Relaxed structures from a DFT study of the asymmetric 52° grain boundary (-8 -3 1)/(4 1 1) in θ-CuAl2

They can include metastable forms and reference structures, such as a clean host or a free molecule. Learned potentials proposed many of the starting structures, and made any amorphous part.

A form of the boundary (180 Al and 90 Cu atoms), relaxed in r2SCAN:
270
Lattice="9.7878 0 0.0063 0.9199 12.693 0.0051 -4.0683 -0.6329 31.3244" pbc="T T T"
Cu 9.963 7.493 0.171
Al 2.083 9.211 0.156
Al 5.198 10.004 0.198
Al 4.399 7.291 0.484
Al 7.509 8.065 0.5
Cu 9.422 9.799 0.496
Al 0.051 1.122 0.872
Al 3.157 1.919 0.906
Cu 8.86 12.094 0.865
Cu 7.398 1.705 1.184
Al 3.284 11.883 1.194
Al 6.4 12.651 1.2
Cu 6.832 4.012 1.577
Al 8.724 5.727 1.559
Al 2.059 6.519 1.599
Al 1.265 3.795 1.895
Al 4.355 4.605 1.941
Cu 6.258 6.301 1.932
Cu 5.722 8.602 2.235
Al 7.621 10.32 2.222
Al 0.95 11.122 2.278
Al 9.958 8.396 2.56
Al 3.263 9.171 2.593
Cu 5.167 10.897 2.608
Al 5.493 2.226 2.75
Cu 3.657 0.496 2.953
Al 8.705 3.037 2.996
Al 7.963 0.314 3.249
Al 1.211 1.088 3.314
Cu 3.114 2.805 3.323
Al 7.602 7.627 3.637
Cu 2.585 5.116 3.685
Al 4.496 6.862 3.691
Al 6.788 4.899 3.992
Al 0.114 5.688 3.98
Cu 2.038 7.412 3.994
Cu 1.494 9.718 4.318
Al 3.379 11.43 4.346
Al 6.494 12.235 4.322
Al 5.689 9.505 4.638
Al 8.812 10.291 4.621
Cu 0.954 12.015 4.699
Al 6.697 2.202 5.034
Al 1.373 3.351 5.024
Cu 9.231 1.636 5.139
Al 4.446 4.088 5.125
Al 3.742 1.424 5.377
Cu 8.675 3.938 5.434
Al 0.185 7.992 5.603
Cu 8.071 6.233 5.733
Al 3.368 8.76 5.77
Cu 7.527 8.53 6.001
Al 2.862 6.085 6.065
Al 5.657 6.752 6.137
Cu 6.986 10.864 6.38
Al 9.027 12.406 6.38
Al 1.398 0.644 6.45
Cu 5.648 0.472 6.689
Al 1.631 10.649 6.781
Al 4.503 11.452 6.77
Al 0.378 5.544 6.902
Cu 7.61 2.089 7.239
Al 5.273 2.733 7.449
Al 0.101 2.977 7.419
Al 2.705 3.515 7.423
Al 7.299 4.625 7.53
Al 8.843 9.803 7.584
Al 5.785 9.094 7.674
Cu 3.942 7.473 7.888
Cu 3.487 0.988 7.977
Al 1.421 8.111 7.959
Al 8.34 7.18 8.102
Cu -0.293 0.839 8.421
Al 4.754 5.154 8.448
Cu 2.304 5.787 8.587
Al 7.065 0.051 8.751
Cu 0.268 11.265 9.027
Al 2.679 12.049 9.007
Al 3.591 9.424 9.275
Al 5.651 11.457 9.313
Al 0.205 4.856 9.508
Al 1.539 2.099 9.63
Al 8.133 2.708 9.559
Cu 3.996 2.909 9.597
Cu 6.726 5.95 9.688
Cu -0.28 8.988 9.775
Al 6.994 8.482 10.001
Cu 3.412 0.623 10.465
Al 4.497 6.977 10.513
Al 1.518 7.403 10.548
Cu 8.849 6.841 10.609
Al 5.772 1.329 10.67
Al 2.691 4.674 10.784
Al 8.114 10.943 10.77
Al -0.737 0.419 10.897
Al 5.739 4.063 11.023
Al 1.374 10.336 11.102
Cu 3.823 11.045 11.106
Cu 8.243 4.599 11.219
Cu 3.262 8.785 11.78
Cu 7.687 2.403 11.935
Al 0.37 3.054 11.9
Al 5.634 9.502 11.989
Al 1.601 0.273 12.17
Al 3.471 2.418 12.182
Al 6.881 6.552 12.172
Al -0.91 8.688 12.284
Cu 7.119 0.165 12.539
Al 0.284 5.84 12.532
Cu 2.793 6.531 12.483
Al 5.574 12.256 12.475
Cu 2.15 4.314 13.23
Cu 7.493 10.652 13.227
Al 4.606 4.941 13.286
Al 0.161 11.33 13.3
Al 5.787 2.131 13.565
Al 1.443 8.465 13.552
Al 3.267 10.615 13.578
Al 7.715 4.237 13.675
Al -0.867 1.397 13.899
Cu 1.592 2.091 13.937
Al 4.475 7.767 13.862
Cu 6.931 8.419 13.906
Cu 1.035 -0.133 14.629
Cu 6.373 6.196 14.602
Al 3.486 0.526 14.687
Al -0.95 6.866 14.693
Al 5.603 10.361 14.925
Al 6.587 -0.202 15.007
Al 0.291 4.034 14.955
Al 2.175 6.153 14.989
Al -1.052 9.644 15.234
Al 3.367 3.316 15.263
Cu 5.812 3.973 15.329
Cu 1.4 10.326 15.293
Cu 5.259 1.745 16.034
Cu 0.848 8.098 15.999
Al 7.711 2.427 16.093
Al 3.292 8.756 16.064
Al 4.484 5.918 16.338
Al 0.073 12.274 16.32
Al 1.057 1.71 16.402
Al 6.369 8.037 16.372
Al 7.61 5.205 16.635
Al 3.173 11.545 16.64
Cu 0.287 5.875 16.725
Cu 5.625 12.204 16.698
Cu -0.272 3.652 17.421
Cu 5.068 9.98 17.39
Al 7.527 10.674 17.428
Al 2.184 4.304 17.465
Al 3.392 1.456 17.75
Al -1.055 7.834 17.652
Al 5.216 3.606 17.775
Al 0.873 9.94 17.762
Al 6.499 0.741 18.027
Al 2.054 7.13 18.041
Cu -0.834 1.419 18.101
Cu 4.51 7.757 18.098
Cu 3.866 5.54 18.844
Al 6.376 6.232 18.795
Cu -0.46 11.906 18.789
Al 1.085 -0.185 18.853
Al 7.569 3.384 19.043
Al 3.188 9.654 19.145
Al -0.221 5.519 19.155
Al 5.059 11.799 19.158
Al 1.026 2.569 19.338
Al 6.289 9.017 19.427
Cu -1.028 9.668 19.392
Cu 3.398 3.286 19.547
Cu -1.583 7.472 20.108
Cu 2.836 1.026 20.221
Al 5.285 1.735 20.226
Al 0.921 8.009 20.304
Al 7.396 11.652 20.43
Al 3.969 7.397 20.543
Al -1.454 1.128 20.557
Cu -2.19 5.23 20.718
Al 0.888 10.742 20.657
Al 5.141 4.668 20.779
Al 2.163 5.094 20.815
Cu 3.248 11.448 20.862
Al -0.334 3.589 21.327
Cu 6.94 3.083 21.552
Cu -0.067 6.121 21.639
Cu 2.663 9.162 21.73
Al 5.12 9.972 21.697
Al 6.454 7.215 21.819
Al -1.474 9.363 21.768
Al 1.008 0.614 22.014
Al 3.068 2.647 22.052
Al 3.981 0.022 22.32
Cu 6.392 0.806 22.3
Al -0.405 12.02 22.576
Cu 4.356 6.284 22.74
Al 1.905 6.917 22.879
Cu 6.953 11.232 22.906
Al -1.68 4.891 23.225
Al 5.238 3.96 23.368
Cu 2.717 4.598 23.439
Cu 3.172 11.083 23.35
Al -2.184 2.268 23.744
Al 0.875 2.977 23.653
Al -0.64 7.446 23.797
Al 3.954 8.557 23.904
Al 6.558 9.095 23.908
Al 1.386 9.339 23.878
Cu -0.951 9.982 24.088
Al 6.281 6.527 24.425
Al 5.029 1.423 24.546
Al 2.157 0.619 24.557
Cu 1.012 11.6 24.638
Al -2.368 -0.335 24.948
Cu -0.326 1.207 24.947
Al 5.262 11.427 24.877
Al 1.002 5.319 25.19
Cu -0.868 3.542 25.326
Al 3.797 5.986 25.262
Al 3.291 3.311 25.557
Cu -1.411 5.839 25.594
Al 6.475 4.079 25.724
Cu -2.015 8.133 25.893
Al 2.917 10.647 25.951
Al 2.213 7.983 26.202
Cu -2.572 10.435 26.188
Al 5.286 8.72 26.303
Al -0.037 9.869 26.293
Cu 5.705 0.056 26.628
Al -2.152 1.78 26.706
Al 0.97 2.567 26.69
Al 0.165 -0.164 27.005
Al 3.281 0.641 26.981
Cu 5.165 2.353 27.01
Cu 4.622 4.659 27.333
Al 6.546 6.383 27.347
Al -0.128 7.172 27.335
Al 2.163 5.209 27.636
Cu 4.075 6.955 27.642
Al -0.942 4.444 27.69
Cu 3.545 9.266 28.004
Al 5.448 10.983 28.013
Al -1.303 11.757 28.078
Al -2.045 9.035 28.331
Cu 3.002 11.575 28.374
Al 1.167 9.845 28.578
Cu 1.492 1.174 28.719
Al 3.397 2.901 28.735
Al -3.299 3.675 28.768
Al 5.71 0.949 29.049
Al -0.962 1.751 29.105
Cu 0.937 3.47 29.093
Cu 0.401 5.77 29.395
Al 2.304 7.467 29.387
Al 5.395 8.276 29.433
Al 4.601 5.552 29.729
Al -2.065 6.344 29.769
Cu -0.173 8.059 29.75
Al 0.259 -0.58 30.127
Al 3.375 0.188 30.133
Cu -0.738 10.366 30.143
Al 3.502 10.153 30.421
Cu -2.201 -0.023 30.462
Al 6.608 10.949 30.455
Cu -2.763 2.272 30.831
Al -0.85 4.006 30.828
Al 2.261 4.78 30.843
Al 1.461 2.067 31.13
Al 4.577 2.86 31.172
Cu -3.303 4.578 31.157

A form of the boundary (180 Al and 90 Cu atoms), relaxed in r2SCAN:
270
Lattice="9.7878 0 0.0039 0.9199 12.693 -0.0066 -4.1583 -0.7749 31.3681" pbc="T T T"
Cu 9.961 7.494 0.168
Al 2.084 9.21 0.157
Al 5.193 10.002 0.201
Al 4.398 7.292 0.483
Al 7.507 8.068 0.507
Cu 9.422 9.799 0.508
Al 0.052 1.12 0.87
Al 3.165 1.919 0.893
Cu 8.859 12.094 0.868
Cu 7.398 1.707 1.192
Al 3.284 11.883 1.188
Al 6.4 12.656 1.204
Cu 6.833 4.012 1.577
Al 8.726 5.727 1.559
Al 2.058 6.521 1.599
Al 1.263 3.792 1.888
Al 4.36 4.602 1.931
Cu 6.26 6.306 1.927
Cu 5.715 8.6 2.245
Al 7.617 10.322 2.231
Al 0.947 11.122 2.283
Al 9.953 8.389 2.565
Al 3.253 9.17 2.594
Cu 5.16 10.893 2.617
Al 5.513 2.228 2.785
Cu 3.661 0.498 2.942
Al 8.704 3.028 3.002
Al 7.96 0.322 3.26
Al 1.215 1.087 3.314
Cu 3.116 2.812 3.294
Al 7.601 7.621 3.644
Cu 2.587 5.114 3.686
Al 4.491 6.856 3.691
Al 6.813 4.909 3.977
Al 0.12 5.683 3.988
Cu 2.033 7.411 3.998
Cu 1.488 9.714 4.323
Al 3.373 11.439 4.349
Al 6.497 12.221 4.311
Al 8.806 10.273 4.634
Al 5.673 9.492 4.652
Cu 0.952 12.01 4.701
Al 1.397 3.335 5.037
Cu -0.547 1.628 5.148
Al 6.679 2.284 5.106
Al 4.459 4.122 5.097
Al 3.746 1.439 5.338
Cu 8.711 3.932 5.429
Al 0.184 7.974 5.623
Cu 8.063 6.207 5.748
Al 3.343 8.741 5.805
Cu 7.518 8.509 6.001
Al 2.818 6.073 6.071
Al 5.645 6.732 6.137
Al 8.996 12.413 6.335
Cu 6.973 10.854 6.402
Al 1.446 0.616 6.468
Cu 5.655 0.492 6.616
Al 1.574 10.624 6.786
Al 4.492 11.336 6.788
Al 0.353 5.503 6.933
Cu 5.139 2.867 7.173
Cu 7.562 2.023 7.299
Al 0.077 2.92 7.427
Al 2.713 3.455 7.443
Al 7.156 4.506 7.428
Al 8.8 9.767 7.612
Al 5.767 9.035 7.676
Cu 3.939 7.396 7.9
Al 1.395 8.069 7.988
Al 3.817 0.929 8.144
Al 8.273 7.112 8.106
Cu -0.313 0.76 8.409
Al 4.715 5.021 8.432
Cu 2.285 5.74 8.61
Al 6.977 -0.095 8.697
Al 2.643 11.96 9.033
Cu 0.237 11.197 9.063
Al 3.554 9.31 9.326
Al 0.18 4.797 9.527
Al 5.655 11.183 9.496
Al 8.125 2.658 9.564
Cu 3.97 2.843 9.64
Al 1.495 2.03 9.652
Cu 6.67 5.862 9.669
Cu -0.327 8.911 9.792
Al 6.937 8.411 10.017
Cu 3.367 0.519 10.507
Al 4.429 6.865 10.514
Cu 8.788 6.764 10.611
Al 1.463 7.324 10.57
Al 5.742 1.22 10.654
Al 2.639 4.588 10.8
Al 8.109 10.872 10.803
Al -0.783 0.35 10.899
Al 5.707 3.976 11.047
Al 1.324 10.245 11.133
Cu 8.195 4.529 11.226
Cu 3.758 10.949 11.155
Cu 3.208 8.687 11.821
Cu 7.633 2.323 11.927
Al 0.317 2.977 11.916
Al 5.582 9.412 12.021
Al 1.538 0.186 12.197
Al 3.428 2.331 12.212
Al 6.81 6.469 12.172
Al -0.964 8.603 12.298
Cu 7.073 0.085 12.549
Al 0.229 5.754 12.543
Cu 2.739 6.438 12.506
Al 5.533 12.169 12.512
Cu 2.099 4.226 13.249
Al 4.56 4.854 13.305
Cu 7.449 10.567 13.257
Al 0.108 11.247 13.328
Al 5.747 2.051 13.58
Al 1.386 8.374 13.577
Al 3.215 10.526 13.614
Al 7.662 4.158 13.678
Al -0.921 1.319 13.909
Al 4.422 7.676 13.891
Cu 6.883 8.332 13.925
Cu 1.537 2.007 13.956
Cu 6.326 6.114 14.618
Cu 0.979 -0.218 14.653
Al 3.431 0.441 14.713
Al -0.997 6.777 14.711
Al 6.541 -0.283 15.022
Al 0.233 3.95 14.972
Al 2.123 6.064 15.014
Al 5.561 10.276 14.952
Al 3.32 3.229 15.28
Cu 5.768 3.891 15.349
Al -1.103 9.557 15.261
Cu 1.349 10.239 15.322
Cu 5.213 1.662 16.047
Cu 0.794 8.01 16.02
Al 7.664 2.343 16.108
Al 3.241 8.671 16.089
Al 0.021 12.184 16.347
Al 1.001 1.625 16.418
Al 4.439 5.837 16.356
Al 6.329 7.95 16.398
Al 7.559 5.124 16.658
Al 3.13 11.46 16.656
Cu 5.583 12.119 16.717
Cu 0.236 5.787 16.751
Cu -0.321 3.569 17.444
Cu 5.025 9.894 17.413
Al 2.14 4.225 17.478
Al 7.483 10.582 17.46
Al -1.1 7.743 17.691
Al 3.347 1.375 17.755
Al 5.176 3.526 17.792
Al 0.815 9.85 17.789
Al 6.454 0.654 18.041
Cu -0.887 1.334 18.113
Al 2.002 7.047 18.065
Cu 4.462 7.675 18.12
Al 6.333 6.147 18.826
Cu -0.511 11.816 18.82
Al 1.029 -0.268 18.857
Cu 3.822 5.463 18.863
Al 7.526 3.298 19.071
Al -0.248 5.432 19.197
Al 3.134 9.57 19.157
Al 5.024 11.715 19.172
Al 0.98 2.488 19.348
Cu -1.071 9.578 19.442
Cu 3.353 3.214 19.549
Al 6.245 8.923 19.453
Cu -1.633 7.371 20.144
Cu 2.804 0.952 20.214
Al 5.237 1.656 20.237
Al 0.855 7.925 20.323
Al 7.344 11.551 20.471
Al -1.547 1.028 20.566
Al 3.923 7.313 20.57
Al 0.82 10.681 20.715
Al 5.099 4.577 20.799
Cu -2.226 5.137 20.759
Al 2.133 5.036 20.856
Cu 3.194 11.382 20.862
Al -0.375 3.49 21.352
Cu 6.889 2.99 21.578
Cu -0.108 6.038 21.701
Cu 2.591 9.058 21.73
Al 5.067 9.87 21.717
Al 6.382 7.104 21.842
Al -1.563 9.243 21.805
Al 0.907 0.718 21.874
Al 3.008 2.59 22.044
Al 3.919 -0.059 22.336
Cu 6.325 0.704 22.307
Al -0.415 11.996 22.673
Cu 4.277 6.161 22.759
Al 1.847 6.88 22.937
Cu 6.875 11.141 22.96
Al 2.745 10.972 23.226
Al -1.712 4.789 23.263
Al 5.166 3.832 23.381
Cu 2.622 4.505 23.47
Al 0.795 2.866 23.693
Al -2.238 2.134 23.757
Al -0.594 7.395 23.941
Al 3.849 8.446 23.926
Al 6.485 8.981 23.942
Cu -1 9.878 24.071
Cu 1.423 9.034 24.197
Al 6.209 6.398 24.436
Al 2.07 0.565 24.581
Al 4.988 1.276 24.583
Cu 0.907 11.409 24.753
Al 5.115 11.285 24.901
Al -2.434 -0.512 25.034
Cu -0.411 1.047 24.967
Al 0.917 5.169 25.232
Al 3.744 5.828 25.299
Cu -0.956 3.392 25.368
Al 3.219 3.16 25.564
Cu -1.501 5.694 25.622
Al 6.378 3.927 25.746
Cu -2.15 7.969 25.94
Al 2.816 10.462 26.031
Cu -2.679 10.273 26.218
Al 2.103 7.779 26.272
Al 5.165 8.566 26.332
Al -0.117 9.617 26.263
Cu 5.609 -0.109 26.668
Al -2.245 1.628 26.735
Al 0.889 2.409 26.718
Al 3.188 0.462 27.02
Cu 5.074 2.187 27.046
Al 0.065 -0.32 27.058
Cu 4.529 4.489 27.372
Al 6.442 6.218 27.382
Al -0.251 6.992 27.393
Al -1.039 4.279 27.725
Al 2.071 5.045 27.679
Cu 3.975 6.787 27.683
Cu 3.446 9.089 28.075
Al 5.347 10.813 28.055
Al -1.399 11.579 28.109
Al -2.142 8.873 28.367
Cu 2.901 11.403 28.427
Al 1.049 9.673 28.584
Cu 1.402 1.008 28.752
Al 3.308 2.731 28.775
Al -3.392 3.512 28.804
Al 5.615 0.779 29.086
Al -1.056 1.579 29.138
Cu 0.847 3.301 29.124
Cu 0.302 5.595 29.442
Al 2.202 7.299 29.439
Al 5.299 8.108 29.481
Al 4.504 5.38 29.77
Al -2.164 6.173 29.81
Cu -0.272 7.888 29.793
Al 3.277 0.018 30.181
Cu -0.837 10.194 30.178
Al 1.082 11.938 30.158
Cu -2.297 -0.193 30.501
Al 3.397 9.982 30.476
Al 6.51 10.781 30.499
Cu -2.86 2.102 30.861
Al -0.945 3.833 30.863
Al 2.164 4.609 30.886
Al 1.369 1.899 31.168
Al 4.478 2.691 31.212
Cu -3.399 4.406 31.201

A form of the boundary (176 Al and 88 Cu atoms), relaxed in r2SCAN:
264
Lattice="9.7878 0 -0.0024 0.9199 12.693 0.0097 4.7824 -4.2765 30.6481" pbc="T T T"
Al 5.42 11.327 0.123
Cu 9.515 1.153 0.177
Al 8.527 12.127 0.162
Cu 8.948 3.446 0.547
Al 1.065 5.168 0.505
Al 4.18 5.955 0.548
Al 3.376 3.248 0.865
Al 6.492 4.024 0.889
Cu 8.402 5.755 0.86
Cu 7.843 8.056 1.218
Al 9.752 9.775 1.213
Al 3.063 10.573 1.226
Al 2.271 7.838 1.518
Al 5.382 8.609 1.524
Cu 7.306 10.363 1.518
Cu 5.809 -0.032 1.916
Al 7.707 1.674 1.917
Al 1.033 2.477 1.967
Al 10.038 -0.248 2.225
Al 3.322 0.573 2.286
Cu 5.239 2.255 2.306
Cu 4.701 4.563 2.606
Al 6.604 6.281 2.582
Al 9.728 7.08 2.624
Al 8.939 4.359 2.927
Al 2.244 5.136 2.948
Cu 4.147 6.86 2.962
Al 5.383 10.88 3.077
Cu 3.557 9.152 3.261
Al 8.615 11.699 3.337
Al 7.883 8.969 3.582
Al 10.904 9.753 3.659
Cu 3.004 11.468 3.651
Al 6.587 3.587 4.003
Cu 1.544 1.074 4.055
Al 3.471 2.818 4.056
Al 8.874 1.639 4.346
Al 5.768 0.859 4.355
Cu 1.02 3.382 4.357
Cu 10.269 5.689 4.679
Al 2.367 7.419 4.697
Al 5.485 8.202 4.65
Al 4.674 5.465 4.997
Al 7.805 6.245 4.979
Cu 9.739 7.987 5.048
Al 6.628 10.852 5.342
Al 10.11 -0.702 5.402
Al 3.391 0.053 5.45
Cu 9.138 10.292 5.467
Al 3.619 10.061 5.663
Cu 7.638 -0.118 5.782
Al 8.965 3.934 5.979
Cu 7.061 2.181 6.11
Al 2.344 4.732 6.146
Al 1.83 2.065 6.434
Cu 6.517 4.484 6.359
Al 4.644 2.703 6.501
Cu 5.975 6.839 6.725
Al 7.992 8.397 6.687
Al 11.082 9.407 6.853
Cu 5.548 9.177 6.979
Al 10.379 6.65 7.131
Al 3.48 7.309 7.12
Al 9.15 1.401 7.254
Cu 7.563 10.768 7.553
Al 5.237 11.5 7.705
Cu 8.977 -1.03 7.812
Al 1.633 -0.487 7.804
Al 7.814 5.775 7.938
Al 6.397 0.576 7.954
Al 4.775 5.037 8.028
Cu 2.93 3.434 8.257
Al 10.196 4.096 8.327
Al 7.355 3.145 8.461
Al 3.614 9.587 8.468
Cu 9.384 9.452 8.73
Al 3.734 1.13 8.814
Cu 11.064 1.775 8.959
Al 6.916 8.683 9.051
Cu 9.006 7.214 9.404
Al 11.4 7.967 9.401
Al 2.566 5.343 9.684
Al 4.657 7.232 9.812
Al 7.238 -1.357 9.861
Cu 2.976 -1.13 9.933
Al 8.996 0.79 9.858
Al 11.166 10.763 9.934
Cu 5.696 1.925 10.045
Cu 8.475 4.943 10.136
Al 5.967 4.443 10.36
Cu 3.268 9.254 10.847
Al 3.464 2.918 10.906
Al 10.273 3.366 10.916
Cu 7.828 2.792 10.961
Al 5.651 9.958 10.992
Al 11.461 0.628 11.144
Al 7.098 6.906 11.134
Al 8.935 9.054 11.231
Al 4.716 0.011 11.374
Cu 7.21 0.548 11.538
Al 10.122 6.272 11.479
Cu 2.771 6.986 11.497
Cu 6.643 -1.647 12.236
Al 9.126 -0.993 12.228
Cu 12.008 4.729 12.183
Al 4.598 5.45 12.354
Al 2.431 -1.633 12.543
Al 5.858 2.508 12.527
Al 11.248 8.904 12.541
Al 7.838 4.644 12.647
Al 4.544 8.202 12.842
Al 9.019 1.789 12.896
Cu 11.528 2.48 12.859
Cu 7.002 8.815 12.876
Cu 10.89 0.263 13.587
Al 3.571 0.894 13.628
Cu 6.459 6.609 13.587
Al 8.906 7.284 13.677
Al 4.755 -1.911 13.897
Al 10.182 4.426 13.93
Al 6.673 0.189 13.995
Al 12.014 6.567 13.97
Al 3.435 3.717 14.233
Al 8.802 10.044 14.219
Cu 10.334 -1.956 14.285
Cu 5.891 4.381 14.271
Cu 5.338 2.153 14.957
Cu 10.702 8.514 14.986
Al 3.363 9.172 15.047
Al 7.793 2.831 15.052
Al 9.027 -0.012 15.305
Al 4.562 6.333 15.301
Al 6.456 8.452 15.347
Al 10.921 2.107 15.352
Al 12.119 -0.731 15.606
Al 7.689 5.61 15.6
Cu 4.781 -0.074 15.667
Cu 10.145 6.288 15.696
Al 6.681 -1.603 16.433
Cu 9.592 4.06 16.382
Al 12.047 4.723 16.42
Cu 5.149 10.397 16.367
Al 3.468 1.874 16.682
Al 5.3 4.014 16.723
Al 8.809 8.251 16.658
Al 10.728 10.351 16.756
Al 6.577 1.157 16.976
Al 11.912 7.546 17.024
Cu 9.024 1.831 17.066
Cu 4.593 8.177 17.065
Cu 8.481 -0.374 17.777
Al 10.939 0.238 17.811
Cu 3.955 5.96 17.793
Al 6.463 6.651 17.756
Al 7.645 3.796 18.005
Al 4.234 -0.464 18.112
Al 9.625 5.932 18.126
Al 13.052 10.073 18.109
Al 10.884 2.991 18.299
Al 6.357 9.433 18.424
Cu 8.84 10.088 18.416
Cu 3.474 3.712 18.47
Cu 8.273 7.893 19.115
Cu 12.711 1.455 19.155
Al 5.361 2.168 19.173
Al 10.767 8.43 19.278
Al 6.548 -0.614 19.422
Al 8.384 1.535 19.519
Al 4.022 7.813 19.509
Al 9.831 -1.517 19.661
Al 5.209 5.075 19.736
Al 12.019 5.523 19.747
Cu 7.654 5.648 19.691
Cu 12.215 -0.814 19.805
Al 9.516 3.997 20.293
Cu 7.008 3.497 20.517
Cu 9.786 6.515 20.608
Al 4.316 -2.322 20.718
Cu 12.507 9.571 20.719
Al 7.325 -2.895 20.782
Al 10.825 1.208 20.841
Al 6.487 7.65 20.794
Al 12.917 3.097 20.968
Cu 6.477 1.227 21.249
Al 4.083 0.473 21.252
Al 8.567 -0.243 21.601
Cu 4.419 6.666 21.694
Al 11.749 7.311 21.838
Cu 6.098 -1.012 21.923
Al 11.868 -1.147 22.185
Al 8.128 5.295 22.192
Al 5.287 4.345 22.325
Cu 12.552 5.007 22.396
Al 10.707 3.403 22.625
Al 7.668 2.666 22.715
Al 9.086 7.865 22.698
Al 13.849 8.928 22.848
Cu 6.506 9.471 22.84
Al 10.246 -3.059 22.947
Cu 7.92 -2.327 23.1
Al 6.332 7.04 23.398
Al 12.002 1.132 23.533
Al 5.103 1.791 23.521
Cu 9.935 -0.736 23.673
Al 4.4 -0.967 23.8
Cu 9.507 1.601 23.928
Al 7.491 0.043 23.965
Al 10.839 5.738 24.151
Al 13.653 6.375 24.218
Cu 8.966 3.957 24.294
Al 13.139 3.708 24.506
Cu 8.422 6.259 24.543
Al 6.518 4.506 24.674
Cu 7.845 8.558 24.87
Al 11.863 -1.621 24.989
Cu 6.345 -1.852 25.186
Al 12.092 8.387 25.203
Al 8.855 -2.411 25.31
Al 5.373 9.142 25.25
Cu 5.744 0.453 25.604
Al 7.678 2.196 25.673
Al 10.809 2.975 25.656
Al 9.997 0.238 26.002
Al 13.116 1.022 25.956
Cu 5.214 2.752 25.974
Cu 14.463 5.059 26.295
Al 6.609 6.801 26.306
Al 9.715 7.581 26.297
Al 8.895 4.853 26.65
Al 12.012 5.623 26.596
Cu 13.939 7.367 26.597
Cu 12.479 -3.027 27.001
Al 4.579 -1.312 26.993
Al 7.6 -0.528 27.07
Al 6.868 -3.258 27.316
Cu 11.926 -0.712 27.392
Al 10.099 -2.439 27.576
Cu 11.336 1.581 27.691
Al 13.239 3.304 27.705
Al 6.544 4.081 27.725
Al 5.755 1.36 28.029
Cu 10.782 3.878 28.046
Al 8.879 2.159 28.071
Cu 10.244 6.186 28.347
Al 12.161 7.868 28.366
Al 5.444 8.688 28.428
Al 14.45 5.963 28.686
Al 7.776 6.767 28.735
Cu 9.674 8.472 28.737
Cu 8.177 -1.922 29.135
Al 10.101 -0.168 29.129
Al 13.211 0.603 29.134
Al 12.419 -2.133 29.426
Al 5.73 -1.335 29.439
Cu 7.639 0.385 29.435
Cu 7.08 2.686 29.793
Al 8.99 4.416 29.764
Al 12.107 5.192 29.788
Al 11.302 2.486 30.104
Al 14.418 3.273 30.148
Cu 6.535 4.995 30.106
Al 6.956 -3.687 30.49
Al 10.062 -2.886 30.53
Cu 5.967 7.287 30.475
